Calculated properties

When the dilute limit of Cu doping in Ti4SiC2 (Cmcm) is calculated with r2SCAN meta-GGA, the heat of solution of Cu is -0.01 eV, the heat of solution of Cu at saturation is 0.01 eV, the change of volume by one atom of Cu is 0.0 Å³ and the excess of the heat at saturation over that from the element is 0.03 eV.
We ran r2SCAN meta-GGA on the dilute limit of Cu doping in ω-hafnium and found that its heat of solution of Cu is 0.41 eV, its heat of solution of Cu at saturation is 0.87 eV, its change of volume by one atom of Cu is -8.1 Å³ and its excess of the heat at saturation over that from the element is 0.46 eV.
When the dilute limit of Cu doping in Ti4C3N (I4/mmm) is calculated with r2SCAN meta-GGA, the heat of solution of Cu is 2.58 eV, the heat of solution of Cu at saturation is 2.58 eV, the change of volume by one atom of Cu is 8.9 Å³ and the excess of the heat at saturation over that from the element is 0.00 eV.
We ran r2SCAN meta-GGA on the dilute limit of Cu doping in WMo4Si3 (I4/mcm) and found that its heat of solution of Cu is 0.47 eV, its heat of solution of Cu at saturation is 0.47 eV, its change of volume by one atom of Cu is 0.3 Å³ and its excess of the heat at saturation over that from the element is 0.00 eV.